With hybrid DFT (HSE06), we obtain for zinc cyanamide [I-42d] a formation energy per atom of 0.29 eV/atom.
Calculations on the palladium beryllium zinc hydride Pd3Be16Zn5H [R3m] (no spin) with DFT (r2SCAN) yield a formation energy per atom of -0.17 eV/atom.
Calculations on the magnesium zirconium chloride MgZrCl6 [P-31c] with hybrid DFT (HSE06) yield a theoretical VBM–CBM gap of 4.86 eV.
Calculations on the (101) surface plane of zirconium copper silicide ZrCuSi [Pnma] with DFT (r2SCAN) yield an electron work function of 3.46 eV.
Calculations on intermetallic PaPd6Pb [P4/mmm] with DFT (r2SCAN) yield a bulk modulus K of 150 GPa.
With DFT (r2SCAN), we obtain for the lanthanum indium nitride La5InN4 [P63/mmc] a mass per unit volume of 6.78 g/cc, an energy above the convex hull of competing phases of 26 meV atom⁻¹, a cohesive energy of the solid of 5.46 eV/atom and a density of states at the Fermi energy of 0.26 per eV per atom.
Calculations on the cobalt nickel gallium antimonide Co2Ni5Ga4Sb4 [R-3m] with DFT (r2SCAN) yield a bulk modulus K of 138 GPa.
Calculations on Ga(NH2)F2 [Pnma] with DFT (r2SCAN) yield an energy of the next band above the CBM at the same k-point, relative to the CBM of 1.58 eV, a minimum VB1–VB2 splitting over states near the VBM of 0.00 eV, a smallest principal effective mass of holes of 1.30 mₑ, an effective hole mass mh* along the direction of largest mass of 8.78 mₑ, an energy separation between the VBM and the opposite-spin valence band edge of 0.00 eV and a vertical energy spacing from the valence band edge to the next band below of 0.11 eV.